First-principles data

Formula	Symmetry	Theory	G [GPa]	Elastic modulus [GPa]
AgCrF4	P2_1/c	r2SCAN+U	27	71
ScZrPb	P4/nmm	DFT (r2SCAN)	35	92
Sc3ReSi3	Pnma	DFT (r2SCAN)	80	198
Rh3Cu2Sb	P-62m	r2SCAN+rVV10	85	224